[rev-vdW-DF2] adlayer of iPr-amd on Co(0001), 1.33 nm² cell, iPr-amd: N,N'-diisopropylacetamidinate (remark: not checked against measurements; at best metastable in rev-vdW-DF2; a forced packing, past saturation; the program warned about an electronic state): mean energy of formation per adspecies at a surface density of 3.0 nm⁻², relative to CH4(g), NH3(g) and H2(g) = 7.65 eV
[transition-state theory on rev-vdW-DF2//r2SCAN+rVV10 (no better than guessing on published processes)] bare Pt(111) versus amorphous SiO2 with 4.1 OH per nm², initial uptake of HfCl4 after the inhibitor trimethoxy(propyl)silane (100 Pa; a layer with a one-molecule gap in each cell wherever it stays), precursor at 10 Pa (remark: this method missed its lab check on sticking probabilities; first steps on ideal surfaces, not a film's selectivity; one patch of a glass that a learned potential made; the slab has a lower form; this approach missed its lab check on selectivity; uptake on Pt(111) is rough): log10 of the uptake selectivity for Pt(111) over SiO2 (ratio of rates) at 150 °C = 0.1
[HISS] an O vacancy near the interface of amorphous HfO2 on amorphous InGa3Zn2O8, 6.3 Å into the amorphous InGa3Zn2O8 from interface 2, at a site bonded to 3 Ga + 1 Zn (remark: one site in one model; the glass itself may hold the carrier; a nearby site is lower; a lower state of another sort isn't counted; a lower structure may be missing; the same calculation in HSE06 missed its lab check): ε(+2/0) − E_VBM, a-InGa3Zn2O8 = 2.96 eV
[scalar-relativistic PBE0] an isolated pair of neutral O and Ta atoms, lowest electronic state found, head-on collision, by centre-of-mass energy (remark: not checked against measurements): minimum internuclear distance at a collision energy of 300 eV = 0.674 angstrom, minimum internuclear distance at a collision energy of 1000 eV = 0.4752 angstrom, minimum internuclear distance at a collision energy of 3000 eV = 0.3233 angstrom
[LAK on r2SCAN geometries] amorphous In-Ga-Zn oxide (In:Ga:Zn = 2:1:1), O atom (bonded to 1 In, 1 Ga and 2 Zn; 3.26 Å from the defect) at an O vacancy (charge +2; the missing O was bonded to 3 In and 1 Zn; nearest metals In at 2.4 Å, Zn at 2.5 Å, In at 2.6 Å, In at 2.6 Å and In at 3.4 Å) (remark: such values missed their lab check; a learned potential made the glass): C_Q (e²qQ/h) of ¹⁷O = 2.16 MHz
[transition-state theory on rev-vdW-DF2//r2SCAN+rVV10] clean molybdenum (110) surface, H2 adsorbed on a full inhibitor layer of pyrrole (bound by pyrrole → C4H4N* + ½ H2; 4.6 per nm²), supercell area 1.54 nm², p_gas = 10 Pa (remark: r2SCAN+rVV10 missed its lab check on layers' densities and losses): base-10 logarithm of the equilibrium fractional coverage of the intact adsorbate at 250 °C, without reactions = -7.7
[CCSD(T)//ωB97X-D3(BJ)] electron-induced heterolytic cleavage CoCl2(NH2) → CoCl(NH2)⁺ + Cl⁻ in the gas phase (remark: not checked against measurements; a ground state's spin is unsure): thermochemical threshold E_th(0 K) = 8.02 eV
[r2SCAN+rVV10] scandium-doped wurtzite GaN (50% of cation sites), (0001) film, biaxial strain ε = +2%, one Ga24Sc24N48 quasirandom cell, no domain walls (remark: not checked against measurements): piezoelectric stress constant e33 = 3.75 C/m2, piezoelectric stress constant e31 = -0.64 C/m2, piezoelectric stress constant e15 = -0.10 C/m2, effective piezoelectric stress coefficient e31,f of a clamped film = -4.41 C/m2
[HSE06 on r2SCAN geometries] amorphous-phase In2O3, In atom (bonded to 6 O at 2.11 to 2.33 Å), pristine, quenched model 2 (remark: such values missed their lab check, which had only other elements; a learned potential made the glass): QCC C_Q for In-115 = -163 MHz
[r2SCAN+rVV10] wurtzite AlN alloyed with Zn and Ti at 16.7% and 16.7% of the cation sites, respectively, film orientation (0001), -3% biaxial strain, Al32Zn8Ti8N48 simulation cell, one quasi-random structure: effective coordination number of aluminum = 3.9, d_mean(Al), bond length = 1.866 angstrom, effective coordination number of zinc = 3.9, d_mean(Zn), bond length = 1.993 angstrom, effective coordination number of titanium = 3.9, d_mean(Ti), bond length = 1.899 angstrom
[HISS] Cl_O defect in amorphous Ga2O3, O site with O–Ga bonds of 1.86, 1.86 and 1.89 Å before defect formation, ε_F at the CBM, μ = ½E(Cl2) and ½E(O2) (remark: a learned potential made the glass; not checked against measurements; one site in one model; may include the glass's own relaxation; includes a lasting rearrangement of the glass): defect formation energy E^f[X^q] for q = +1 = 4.38 eV, defect formation energy E^f[X^q] for q = -1 = 3.58 eV
[ωB97M-V//r2SCAN+rVV10] HfF4(100) slab with one more HfF4 unit, reaction Hf(hfac)4* → Hf(hfac)4(g) at the added Hf atom (originally bonded to 6 F), 1.52 nm^2 surface supercell (remark: not checked against measurements; crowded by its periodic images): ΔE_des of the etch product = 2.15 eV
[r2SCAN + Boltzmann transport] Si-terminated B20 CoSi(110) with a flat, clean surface, terminated with the top layer 0.39 Å above the next ((Si)) layer, (1×1) surface cell (remark: this method missed its lab check on pure metals; leaves out conduction by topological surface states): 1 - p (0 for a specular surface) = 0.134, direction-averaged (ρ − ρ_bulk)·d per surface of a thick film = 28.60 μΩ cm nm, Δρ·d per surface, thick-film limit, I ∥ [001] = 32.94 μΩ cm nm, Δρ·d per surface, thick-film limit, I ∥ [1-10] = 24.25 μΩ cm nm, fraction of drift momentum lost in electron scattering, 1 - p, before relaxation (0 if specular) = 0.117, (ρ − ρ_bulk)·d per surface of a thick film in the fully diffuse limit = 213.03 μΩ cm nm
[harmonic transition-state theory on rev-vdW-DF2] reaction Ti(CH3CH(CH3)O)2N* + H* → Ti(CH3CH(CH3)O)N* + CH3CH(CH3)OH* on N/Ti-terminated TiN(100) (remark: this method missed its lab check on barriers; the saddle is only one stage's, and another may be higher; a lower minimum than the products' lies just after the saddle; DFT didn't follow the whole path): log10 of the reverse reaction rate per site in s⁻¹ at unit coverages and 300 °C = 10.8
[r2SCAN] polar orthorhombic (Pca21) ZrO2 with S on 3.12% of the anion sites, Zr32O62S2 periodic cell, no epitaxial constraint, relaxed lattice (remark: not checked against measurements): computed band gap (counting any defect levels) = 2.87 eV
[r2SCAN+rVV10] polar Pca2₁ phase of Hf0.5Zr0.5O2 with 6.25 cat.% Ce, epitaxial constraint: polar phase (001), biaxial strain -3%, orientation of lowest energy for this phase, 1 SQS, Hf15Zr15Ce2O64: Q_Bader(Ce), mean = 2.41 e, Q_Bader(Hf), mean = 2.73 e, Q_Bader(Zr), mean = 2.69 e, Q_Bader(O), mean = -1.34 e